crystal; space group; case; method; remark; largest local spin magnetic moment μ_spin [μ_B]
Tl2MnBr6; Fm-3m; -; vdW-DF-cx; -; 2.822
PuOI; P4/nmm; free-standing 2D crystal, 2-layer; LDA+U; -; 5.181
HCrO2; Cc; -; MS-PBEl; -; 2.818
rutile germanium dioxide; P42/mnm; Ru at the Ge position, 1 out of 8; PBEsol; doubtful: two programs disagree under PBEsol; 1.144
Sn3O4 (tritin tetroxide); P21/c; Ta at the Sn position (3-fold site), 1 out of 12; HSE06; doubtful: differences from other cells or methods may come from unequal k-meshes, smearings or other settings; 0.238
Cr2TiO4; Fddd; -; MGGAC; -; 3.561
V4O2HF7; P1; -; vdW-DF2; -; 1.954
CoPdNi2; P3m1; (11-20) surface plane, 7.7 Å thick layer; HISS; doubtful: the cells may be in different spin or electronic states, so their differences needn't come from the stated change; 2.350
ScGe2TaO8; I-4m2; neutral interstitial H atom, calculated in a cell of 24 atoms; HSE06; doubtful: differences from other cells or methods may come from unequal k-meshes, smearings or other settings; 0.488
CaNi2F6; C2/m; -; BLYP; -; 1.683
BaLaMnNbO6; P1; -; v2-sregTM; not the ground state; 4.398
Ba3IrO7; P4/mbm; (100) surface plane, 3.9 Å thick layer; r2SCAN; doubtful; 0.435